Simulation summary

We ran rev-vdW-DF2 on Si<sub>3</sub>H<sub>8</sub>* → SiH<sub>3</sub>SiHSiH<sub>3</sub>* + H* on Si-terminated PtSi(011) (b < a < c) with 6.3 Cl nm⁻² preadsorbed (slab cell with a surface area of 1.58 nm²) (remark: the surface itself rearranges) and found that its Si–H distance in the transition state, breaking bond is 1.97 angstrom, its modulus of the imaginary harmonic frequency of the transition structure on a rigid slab is 313 cm⁻¹, its net atomic Bader charges summed over the adsorbate in the transition state is 0.34 e and its ΔZPE‡ (forward) is -0.02 eV.
We ran r2SCAN+rVV10 on perovskite SrTiO<sub>3</sub> with 4 Sr replaced by Pb in a supercell of 8 formula units (unstressed P42mc structure, one quasi-random configuration, a ≤ b ≤ c in pseudocubic notation) (remark: not checked against measurements) and found that its lattice parameter a is 3.897 angstrom, its cell length b is 3.897 angstrom, its c is 4.005 angstrom, its cell volume per formula unit is 60.82 Å^3 and its average cation–anion–cation bond angle between linked octahedra is 169.8 degrees.